Ni3Al in Pm-3m, V_Al–He complex, He next to 12 Ni
functional: PBEsol on rescaled r2SCAN geometries
remark: not checked against measurements; run without spin, though r2SCAN would give the crystal moments
binding energy of interstitial He to the vacancy (positive if they attract, without zero-point energy): 2.56 eV
binding energy of interstitial He to the vacancy (positive if they attract, with zero-point energy from r2SCAN): 2.54 eV

IrAl in Pm-3m, V_Ir–He complex, He next to 8 Al and 6 Ir
functional: r2SCAN+rVV10 on rescaled r2SCAN geometries
remark: not checked against measurements; the real crystal is probably full of vacancies, unlike this ideal one
binding energy of interstitial He to the vacancy (positive if they attract, without zero-point energy): 4.36 eV
binding energy of interstitial He to the vacancy (positive if they attract, with zero-point energy from r2SCAN): 4.40 eV